DFT results

At the DFT-HSE06 level, ZrHfCd2N4 (space group P2/m) (using the Mg2HfZrN4 cell parameters) (remark: doubtful) shows an electron effective mass of 0.86 m_e. At the DFT-HSE06 level, TaCsAs2O8 (space group C2/m) (under biaxial strain of +1% in the (010) plane, other dimensions fixed) shows an electron effective mass of 1.06 m_e. At the TASK level, BaRhO6Cl (space group P312) shows an electron effective mass of 1.80 m_e. According to DFT-r2SCAN, Sc2Ag2Te3Se (space group Pc) has an electron effective mass of 1.10 m_e.